First-principles data

rVV10 run on CoTeBr [Cm, no. 8], V(Te)^0, 36-atom supercell, referenced to the pure elements (remark: doubtful: it relaxed to a cell whose proportions differ from the given one's by over 8%) finished: formation energy E_f = 2.2 eV
DFT (PBEsol) run on Mg2Si (dimagnesium silicide) [P-62m, no. 189], Mg(Si)^0 (site 1 of 2), supercell size: 54 atoms, chemical potential limit: Mg-rich finished: formation energy E_f = 1.5 eV
DFT-LDA run on Ti3GeN2 [P6_3/mmc, no. 194], V(Ge)^0, 48-atom supercell, referenced to the pure elements (remark: doubtful: it includes the strain energy of another functional's geometry) finished: formation energy E_f = 2.3 eV
r2SCAN meta-GGA run on Au4In4Bi3Sb [Cm, no. 8], In(Au)^0 (next to 5 In and 3 Sb), 36-atom supercell, referenced to the pure elements (remark: doubtful: it includes the strain energy of another functional's geometry) finished: formation energy E_f = 0.9 eV
r2SCAN meta-GGA run on Nb2AuC [R-3m, no. 166], Nb(i)^0, 28-atom supercell, referenced to the pure elements finished: formation energy E_f = 2.2 eV
SevenNet-l3i5 (machine-learned potential) run on SrRh4Si3 [P4/mmm], neutral Si vacancy (8-fold site), 32-atom cell, from the pure elements finished: formation energy E_f = 4.4 eV
SevenNet-0 (machine-learned potential) run on YSc4InN6 [Pm], neutral N vacancy (next to 1 In and 5 Sc), 24-atom cell, from the pure elements finished: formation energy E_f = 3.3 eV
MACE-MPA-0 (machine-learned potential) run on Ba2ScTaO6 [Amm2, no. 38], Sc(Ba)^0, 30-atom supercell, referenced to the pure elements finished: formation energy E_f = 0.0 eV